Task: estimate the r²SCAN+U result for VAlFe2O6 (P1, no. 1).
Answer: shear modulus 83 GPa and Young's modulus 217 GPa

Task: estimate the r2SCAN meta-GGA result for the AlZnAu4Sc2 (100) surface (P4/mmm, no. 123).
Answer: γ_surf 1.16 J m-2

Task: estimate the r2SCAN meta-GGA result for rutile FeO2.
Answer: ρ_calc 5.56 g/cm^3 and E_coh 4.78 eV atom⁻¹

Q: What does r2SCAN meta-GGA give for PtSi2O6 (P-3, no. 147)?
A: The volume per atom is 14.7 Å³ per atom.